When a C atom (bonded to 3 H and C) of intact adsorbed acetic acid on adsorbate-free Si(111) (2×2) surface with adatoms and rest atoms (coverage 0.65 per nm²) is calculated with HSE06 ΔSCF on r2SCAN+rVV10 geometries (remark: not checked against measurements; the real surface's full reconstruction is left out; at best metastable, as a reacted form is lower; a bond of the surface opens), the core-level C 1s binding-energy shift (relative to C bonded to 3 H and C in gaseous AcOH) is -1.96 eV. We ran r2SCAN ΔSCF on r2SCAN+rVV10 geometries on a C atom (bonded to 3 H and C) of intact adsorbed EtSH on AlN (0001) face with adsorbed fluorine (F/top-layer Al atomic ratio = 0.75) (coverage 1.00 per nm²) (remark: not checked against measurements; the slab has an unscreened polarization field; a bond of the surface opens) and found that its core-level C 1s binding-energy shift (relative to C bonded to 3 H and C in gaseous EtSH) is 0.53 eV, its initial-state part of the C 1s shift (relative to C bonded to 3 H and C in gaseous EtSH) is 2.13 eV and its final-state (screening) part of the C 1s shift (relative to C bonded to 3 H and C in gaseous EtSH) is -1.60 eV. We ran PBEsol ΔSCF on r2SCAN+rVV10 geometries on a C atom (bonded to 3 H and C; one of 8 alike) of intact adsorbed Hf(NEt2)4 on amorphous SiO2 surface with F at an areal density of 4.1 atoms/nm² (coverage 0.69 per nm²) (remark: not checked against measurements; one small patch, and a learned potential made the glass; the surface is metastable, as it has a lower form) and found that its core-level C 1s binding-energy shift (relative to C bonded to 3 H and C in gaseous Hf(NEt2)4) is 0.40 eV. When a C atom (bonded to 3 H and Ga; one of 3 alike) of intact adsorbed GaMe3 on clean GaN(10-10) slab (coverage 1.01 per nm²) is calculated with r2SCAN ΔSCF on r2SCAN+rVV10 geometries (remark: not checked against measurements; at best metastable, as a reacted form is lower), the core-level C 1s binding-energy shift (relative to C bonded to 3 H and Ga in gaseous GaMe3) is -1.59 eV, the initial-state part of the C 1s shift (relative to C bonded to 3 H and Ga in gaseous GaMe3) is 0.13 eV and the final-state (screening) part of the C 1s shift (relative to C bonded to 3 H and Ga in gaseous GaMe3) is -1.72 eV.